* HfTiMoSi<sub>6</sub> (P2), Mo<sub>Hf</sub>[0] defect, 36-atom cell, from the pure elements: vdW-DF2 (remark: doubtful: it includes the strain energy of another functional's geometry) E<sub>form</sub> -0.3 eV
* NaLiBe2P2 (P-3m1), neutral Li vacancy, 54-atom cell, from the pure elements: HSE06 (remark: doubtful: it includes the strain energy of another functional's geometry) E<sub>form</sub> 2.9 eV
* MnFePd<sub>2</sub>Ni<sub>4</sub> (Pmm2), V<sub>Ni</sub>[0] defect (site 1 of 4), 32-atom cell, from the pure elements: PBEsol E<sub>form</sub> 1.8 eV
* ZnAs<sub>2</sub> (I4<sub>1</sub>22), Zn<sub>As</sub>[0] defect, 24-atom cell, Zn-rich: PBEsol (remark: doubtful) E<sub>form</sub> 1.6 eV
* Sr2Pt4PdGa3 (P-4m2), neutral Pt vacancy (site 3 of 3), 30-atom cell, from the pure elements: HSE06 (remark: doubtful: it includes the strain energy of another functional's geometry) E<sub>form</sub> 0.8 eV
* BaTa<sub>2</sub>O<sub>6</sub> (P4/mmm), V<sub>O</sub>[0] defect (6-fold site), 36-atom cell, from the pure elements: PBEsol E<sub>form</sub> 5.8 eV
* Fe<sub>3</sub>ZnAl<sub>4</sub> (P4/mmm), Al<sub>Fe</sub>[0] defect (site 1 of 3), 32-atom cell, from the pure elements: BEEF-vdW (remark: doubtful: it includes the strain energy of another functional's geometry) E<sub>form</sub> 1.1 eV
* CuSn2SeS3 (R-3m), neutral S vacancy, 28-atom cell, from the pure elements: r²SCAN+D3(BJ)-ATM E<sub>form</sub> 1.5 eV
* Ni3Zn4 (P63/m), neutral Ni vacancy, 28-atom cell, Ni-rich: WC (remark: doubtful: it includes the strain energy of another functional's geometry) E<sub>form</sub> 1.5 eV
* MgCd<sub>7</sub>Se<sub>6</sub>Te<sub>2</sub> (C2), Li<sub>i</sub>[0] defect, 32-atom cell, from the pure elements: MACE-MPA-0 (machine-learned potential) E<sub>form</sub> -0.6 eV
* TaRu<sub>2</sub>Fe (Fm-3m), V<sub>Ru</sub>[0] defect, 32-atom cell, from the pure elements: PBEsol E<sub>form</sub> 2.0 eV
* CaAlB3O7 (Cmme), neutral Al-on-B antisite (site 2 of 2), 48-atom cell, from the pure elements: BEEF-vdW (remark: doubtful: it includes the strain energy of another functional's geometry) E<sub>form</sub> 0.6 eV
* AuSnSb (F-43m), neutral Au interstitial, 24-atom cell, from the pure elements: PBEsol E<sub>form</sub> 0.6 eV
* VMnIrNi (Pmmm), v<sub>Ni</sub>[0] defect, 32-atom cell, from the pure elements: r2SCAN (remark: doubtful) E<sub>form</sub> 2.2 eV
* Y4ScSe7 (Cm), neutral Se vacancy (site 4 of 7), 36-atom cell, from the pure elements: HSE06 (remark: doubtful: it includes the strain energy of another functional's geometry) E<sub>form</sub> 4.4 eV
* SrYAl4 (F-43m), neutral Sr vacancy, 24-atom cell, from the pure elements: HSE06 (remark: doubtful: it includes the strain energy of another functional's geometry) E<sub>form</sub> 1.4 eV
* CrNi<sub>3</sub>Te<sub>4</sub> (P-43m), Ni<sub>Cr</sub>[0] defect, 32-atom cell, from the pure elements: SevenNet-l3i5 (machine-learned potential) E<sub>form</sub> -0.3 eV
* Ba6AgN (R-3), neutral N vacancy, 32-atom cell, from the pure elements: HSE06 (remark: doubtful: it includes the strain energy of another functional's geometry) E<sub>form</sub> 1.3 eV
* K<sub>3</sub>InCl<sub>6</sub> (R-3), V<sub>K</sub>[0] defect (site 2 of 2), 30-atom cell, from the pure elements: MACE-MPA-0 (machine-learned potential) E<sub>form</sub> 3.9 eV
* ZnTe (R-3m), V<sub>Te</sub>[0] defect, 28-atom cell, Te-rich: HSE06+D3(BJ) E<sub>form</sub> 2.7 eV
* AuInCr4S8 (F-43m), neutral Cr vacancy, 28-atom cell, from the pure elements: PBEsol E<sub>form</sub> 2.9 eV
* W3MoRu12 (Pmm2), neutral W-on-Ru antisite (site 2 of 8), 32-atom cell, from the pure elements: r2SCAN E<sub>form</sub> 0.6 eV
* Ca<sub>3</sub>Ir<sub>4</sub>Ge<sub>4</sub> (I-43m), V<sub>Ca</sub>[0] defect, 33-atom cell, from the pure elements: r²SCAN+SOC (remark: doubtful: it includes the strain energy of another functional's geometry) E<sub>form</sub> 2.7 eV
* In<sub>6</sub>GaPAs<sub>6</sub> (R3m), Ga<sub>As</sub>[0] defect (site 1 of 6), 42-atom cell, from the pure elements: r²SCAN+D3(BJ) (remark: doubtful: it includes the strain energy of another functional's geometry) E<sub>form</sub> 2.1 eV
* BaMo6Te8 (R-3), neutral Te interstitial, 30-atom cell, from the pure elements: optB88-vdW (remark: doubtful: it includes the strain energy of another functional's geometry) E<sub>form</sub> 2.2 eV
* ScBiS<sub>2</sub> (P1), V<sub>S</sub>[0] defect (site 4 of 4), 32-atom cell, from the pure elements: LDA (remark: doubtful: it includes the strain energy of another functional's geometry) E<sub>form</sub> 2.8 eV
* Pb<sub>7</sub>SnS<sub>8</sub> (P4/mmm), S<sub>Pb</sub>[0] defect (site 4 of 4), 32-atom cell, from the pure elements: AM05 (remark: doubtful: the cell's symmetry or starting geometry may have kept it from a lower structure) E<sub>form</sub> 3.9 eV
* Sr<sub>2</sub>Ga<sub>3</sub> (Cmcm), V<sub>Sr</sub>[0] defect (7-fold site), 50-atom cell, Sr-rich: PBEsol E<sub>form</sub> 2.4 eV
* CaMgCu (Pbcm), Ar<sub>i</sub>[0] defect, 24-atom cell, from the pure elements: HSE06 (remark: doubtful: it includes the strain energy of another functional's geometry) E<sub>form</sub> 3.6 eV
* Mg<sub>15</sub>Mn (P-6m2), V<sub>Mg</sub>[0] defect (site 2 of 5), 48-atom cell, Mg-rich: BLYP (remark: doubtful: it includes the strain energy of another functional's geometry) E<sub>form</sub> 0.3 eV
* PdTa<sub>2</sub>Te<sub>6</sub> (C2/m), Pd<sub>Te</sub>[0] defect (site 3 of 3), 27-atom cell, from the pure elements: optB88-vdW (remark: doubtful: it includes the strain energy of another functional's geometry) E<sub>form</sub> 0.9 eV
* Ag6Cu (I4/mmm), neutral Ag vacancy (site 2 of 3), 35-atom cell, Cu-rich: PBEsol E<sub>form</sub> 1.0 eV